CdSe (P63mc), wurtzite structure, in tension along [10-10], other stresses relaxed by r2SCAN => true tensile stress (at 1% tensile strain) 0.43 GPa, true tensile stress (at 2.5% tensile strain) 1.10 GPa, true tensile stress (at 5% tensile strain) 2.25 GPa, true tensile stress (at 7.5% tensile strain) 3.43 GPa, true tensile stress (at 10% tensile strain) 4.59 GPa, true tensile stress (at 12.5% tensile strain) 5.66 GPa
fivefold site of GaF₃(01-12), ligand transfer F* + SiCl(CH3)3 → Cl* + SiF(CH3)3, which hands Cl to a top Ga atom (originally bonded to 5 F), 2.01 nm² cell by HSE06-D3(BJ)//r²SCAN+rVV10 (remark: not checked against measurements) => energy of the most strongly bound state found (relative to the separated reactants) -2.07 eV
B4 ZnO, V(O)–N(O), charge +1, Cs symmetry, local vibrational mode: the 2nd highest of 3 found about its light atoms by r2SCAN (remark: its lab check passed, but had no case like this; may lie within the host's longitudinal optical band) => isotope shift of the harmonic wavenumber (¹⁵N in place of ¹⁴N at the defect's N) -15.2 cm-1
bare AlN(10-10) slab, etch step CH2F2(g) → CH2 (on 1 N) + 2 F (each on 1 Al), with the surface's Al-N formed, and Al-N parted (CH2F2 breaking its C-F bond), 0.93 nm² cell by r²SCAN+rVV10 (remark: crowded by its periodic images; charges from the smooth valence density) => total Bader charge of the atoms that came from the gas (at the transition state) -0.23 e, total Bader charge of the atoms that came from the gas (with the products adsorbed) -0.73 e
the aqueous equilibrium [Pd(HSO4)(H2O)3]⁺ ⇌ [Pd(SO4)(H2O)3] + H⁺, ligand, in any protonation state: sulfate by ωB97M-V/C-PCM//B3LYP-D4 with no outer waters and a literature proton hydration energy (remark: the same calculation in ωB97M-V/SMD missed its lab check) => pKa at 25 °C -8.1
pristine cobalt (0001) substrate, O atom (bonded to H and O) of intact adsorbed H2O2, coverage 1.19 per nm² by r²SCAN on r²SCAN+rVV10 geometries (remark: at best metastable, as a reacted form is lower) => Bader charge of O (ground state) -0.58 e, Bader charge of O (with the core hole, counting its charge) -0.56 e, local spin moment of O (ground state) -0.02 μB, local spin moment of O (with the core hole) -0.23 μB, adsorbate's gain of Bader electrons with the core hole (which overstates the charge transfer) 0.88
fragmentation of surface-bound Mo(CH₂CHCH₂)₄ into surface-bound Mo(CH₂CHCH₂)₃ and CH₂CHCH₂ on the (110) face of molybdenum initially covered by 2.9 CH₂CHCH₂/nm², 1.75 nm² cell by harmonic transition-state theory on RPBE//rev-vdW-DF2 (remark: the layer rearranges into a higher form than its reference, and a lower one may exist; the search may have missed a lower arrangement of the layer; any barrier to entering the layer is left out; no saddle, and the path may rise further; may be too fast, as any rise to the separated fragments isn't counted) => log10 of the reaction probability per collision from the gas (300 °C, if the layer doesn't block it) -14.2
vacuum-separated HfO₂ (101) slab containing 6 cation planes and constructed from the tetragonal structure (space group P42/nmc), indexed on a 3.6 × 3.6 × 5.2 Å cell, with 2 H2O taken up on each face, doped with 2 Al for Hf and 1 O vacancy per 45 Å² cell, dopants in the outermost cation layer at the face with the lower vacuum level before doping by PBEsol on r²SCAN+rVV10 geometries (remark: not checked against measurements; includes the doped film's leaving its phase) => solution energy (taking up corundum and giving off monoclinic HfO2) 0.107 eV per Al
amorphous Ga-Zn oxide (Ga:Zn = 1:5), O atom (bonded to 4 Zn at 1.95 to 2.08 Å), defect-free, quenched sample 3 by r²SCAN with semicore states (remark: such values missed their lab check; a learned potential made the glass) => quadrupole coupling C_Q of ¹⁷O 1.70 MHz
α-quartz SiO₂(10-10) with a vicinal silanol density of 7.6 nm⁻², etch step (*O)3SiF + HF(g) + HF(g) → (*O)2SiF2 + *OH + HF(g) (HF breaking the Si-O back bond, with a second HF as the proton's relay), 1.31 nm² cell by HSE06-D3(BJ)//r²SCAN+rVV10 (remark: the reference surface relaxed to a lower form) => lowest unoccupied level of the slab (after the step, with any gaseous product gone, relative to vacuum) -1.96 eV
InGaZnO₄ quenched into the amorphous state at 3 K ps⁻¹, Ga atom (bonded to 4 O; to 5 O without the defect; 2.75 Å from the defect) at an O vacancy with one H 3.7 Å away (charge -1; as H on metal; the missing O was bonded to 1 In, 1 Ga and 2 Zn; the metals nearest to the vacant site are Ga at 1.2 Å, Ga at 1.7 Å, Ga at 2.8 Å, Zn at 3.0 Å and In at 3.3 Å) by r2SCAN (remark: not checked against measurements; a learned potential made the glass; it may ionize in a larger cell; metals trap two of the electrons, and in HSE06 such forms are almost never as stable as charge +1; without the cell's charged background, about 0.2 eV higher per unit of positive charge; with the core hole its sign may differ) => initial-state Ga 1s binding-energy shift (relative to its element's mean in the defect-free film) -0.01 eV, initial-state Ga 1s binding-energy shift (relative to the same atom without the defect) 0.07 eV
substitutional Al on the W site next to S vacancy in freestanding 2H-WS₂ monolayer by dielectric-dependent range-separated hybrid r²SCAN (remark: such values missed their lab check) => transition level above valence band (+1/0) 0.46 eV, transition level below conduction band (+1/0) 2.47 eV, transition level relative to the vacuum level (+1/0) -5.97 eV, transition level above valence band (0/-1) 1.51 eV, transition level below conduction band (0/-1) 1.42 eV, transition level relative to the vacuum level (0/-1) -4.92 eV
complex of one nitrogen vacancy and 2 hydrogen atoms near the interface of Si₃N₄ on the polar surfaces of Al₀.₂₅Ga₀.₇₅N, 1.4 Å into the Al0.25Ga0.75N from interface 1, the metal face, (0001), of Al0.25Ga0.75N against Si3N4 by HISS (remark: one site in one model; shallow levels aren't counted; the passivant doesn't stay bonded at the defect; its depth differs with its charge) => stable charge with the Fermi level at the VBM of Al0.25Ga0.75N 3 e, stable charge with the Fermi level at the CBM of Al0.25Ga0.75N -1 e
zircon (ZrSiO₄), N(O)–La(Zr), charge 0, spin 1, about Cs symmetry, nucleus: Si with 3 O at 1.58 to 1.60 Å and 1 N at 1.79 Å, 1.79 Å from the atom with the most spin by DD-PBE0 on HSE06 geometries (remark: the ground state is unsure; the isotropic part lacks core polarization) => isotropic ²⁹Si hyperfine coupling a 24.5 MHz, axial ²⁹Si hyperfine coupling b (A∥ = a + 2b) -0.35 MHz
amorphous phase of In-Ga-Zn-O with 1:4:1 cation stoichiometry, In atom (with a share of the trapped electrons; neighbours O at 2.16, 2.21 and 2.30 Å; nearest metal Ga at 2.99 Å; 3.71 Å from the defect) at interstitial H (charge -1; as a hydroxyl; nearest metals Ga at 2.4 Å, Ga at 2.7 Å, In at 2.8 Å, In at 3.0 Å and Ga at 3.1 Å) by LAK on r²SCAN geometries (remark: such values missed their lab check, which had only other elements; a learned potential made the glass; metals trap two of the electrons, and in HSE06 such forms are almost never as stable as charge +1) => quadrupole coupling C_Q of ¹¹⁵In -380 MHz, field-gradient asymmetry η 0.62
pristine (0001) facet of Ru, ordered monolayer of C6H6O (R-OH → RO* + ½ H2, R = phenyl) by r²SCAN+rVV10 on rev-vdW-DF2 geometries (remark: not checked against measurements; a small difference, which magnifies errors; at one density or more, a ring has leant over, and binds through its carbons) => reaction energy per added molecule (on going from 3.17 to 3.97 per nm², negative if favourable) -3.5 eV, reaction energy per added molecule (on going from 3.97 to 4.54 per nm², negative if favourable) 3.6 eV
O vacancy in amorphous In–Zn–O with a cation ratio In:Zn of 1:2, 156-atom sample no. 5 by HISS (remark: a learned potential made the glass; not checked against measurements; corrected for the glass's own relaxation) => long-range migration barrier from the deepest site (charge +2) 1.83 eV
an α-In2Se3-type monolayer of Al2SSe2 (Se-Al-S-Al-Se from the bottom), relaxed from a polar start, fourfold metal below and sixfold above by r2SCAN (remark: not checked against measurements) => valence band maximum relative to the vacuum above -6.880 eV, conduction band minimum relative to the vacuum above -4.767 eV
P42/nmc-phase HfO₂ whose cation sites are 6.25% Al and whose anion sites are 3.12% H, stress-free, one quasi-random Hf30Al2O62H2 cell by r²SCAN+rVV10 (remark: the tetragonal cell is distorted, and is tetragonal only on average) => mean Bader charge of Al 2.59 e, mean Bader charge of Hf 2.73 e, mean Bader charge of O -1.38 e, mean Bader charge of H -0.63 e
elementary step cyclo[C(O)CH₂CH₂CCHCH₂CH₂CH]* + O* -> cyclo[C(O)CCH₂CH₂CHCCH₂CH₂]* + OH* on the Pt(111) surface by harmonic transition-state theory on rev-vdW-DF2 (remark: this method missed its lab check on barriers) => log10 of the forward rate constant in s⁻¹ (200 °C, per site at unit coverages) 3.4, log10 of the forward rate constant in s⁻¹ (300 °C, per site at unit coverages) 5.1, log10 of the forward rate constant in s⁻¹ (400 °C, per site at unit coverages) 6.3, log10 of the backward rate constant in s⁻¹ (300 °C, per site at unit coverages) 4.1
4H-SiC (P6₃mc, No. 186), Irᵢ center, 4H polytype, charge +1, atom: Ir with 3 C at 1.83 to 2.16 Å and 4 Si at 2.18 to 2.46 Å, part of the defect by HSE06 ΔSCF on r²SCAN geometries (remark: such values missed their lab check, which had only other elements; the frozen core may make Ir's shifts too large) => core-level Ir 4f binding-energy shift (relative to Ir on Si's site at charge +1) -1.18 eV
diffusion of the pair of substitutional Mg and a vacancy on Si sites in bulk C11b WSi2 by r2SCAN (remark: not checked against measurements) => migration barrier 0.85 eV
4H-SiC with SiO₂ films on its polar faces, C atom (bonded to 2 H at 1.08 to 1.10 Å and 2 Si at 1.95 to 1.98 Å; bonded to the added H; 0.7 Å into the amorphous SiO2 from the interface at the Si face (0001) of 4H-SiC) at interstitial H (charge +1; 1.1 Å into the amorphous SiO2 from the interface at the Si face (0001) of 4H-SiC) in a stack by HSE06 (remark: one small model of the interface) => intrinsic-atomic-orbital (IAO) charge of C (ground state) -0.80 e
gaseous SiF4(NH3), name: amminetetrafluorosilicon by binary-encounter-Bethe (BEB) theory on G0W0 levels//ωB97X-D3(BJ) (remark: not checked against measurements) => total electron-impact ionization cross section at 200 eV 8.85 Å², total electron-impact ionization cross section at 500 eV 5.77 Å², total electron-impact ionization cross section at 1000 eV 3.65 Å²